[hybrid DFT (HSE06)] La-doped HfO2/SiO2 bilayer on the Si(001) substrate, Hf atom (bonded to 7 O at 1.99 to 2.30 Å; 1.3 Å into the amorphous HfO2 from the SiO2/HfO2 interface nearest the channel's lower face) in a stack (remark: one small model of the interface): IAO partial charge on Hf in the ground state = 1.62 e